DFT results

theta-Al<sub>2</sub>O<sub>3</sub>, fluorine-magnesium pair (F<sub>O</sub>–Mg<sub>Al</sub>), charge -1, spin 1/2, on the O site with 3 Al at a mean 1.83 Å and the Al site with 6 O at a mean 1.93 Å, about C1 symmetry, nucleus: O with 2 Al at 1.74 to 1.79 Å and 1 Mg at 1.99 Å, 3.46 Å from the atom with the most spin / PBEsol on HSE06 geometries (remark: this charge is never the stable one) / isotropic ¹⁷O hyperfine coupling a: -72.5 MHz / axial ¹⁷O hyperfine coupling b (A∥ = a + 2b): -4.55 MHz / quadrupole coupling eQVzz/h of ¹⁷O: -2.11 MHz / net spin on the atom (in its Voronoi cell): 0.047 electrons
monoclinic HfO<sub>2</sub> (P2<sub>1</sub>/c), lanthanum-zirconium pair (La<sub>Hf</sub>–Zr<sub>Hf</sub>), charge +1, spin 1, about C1 symmetry, nucleus: O with 1 Zr at 2.09 Å, 2 Hf at 2.11 to 2.25 Å and 1 O at 2.29 Å, 2.29 Å from the atom with the most spin / r2SCAN on HSE06 geometries (remark: in a test radical the isotropic part was over 25% off the all-electron value) / isotropic ¹⁷O hyperfine coupling a: -34.4 MHz / axial ¹⁷O hyperfine coupling b (A∥ = a + 2b): -32.5 MHz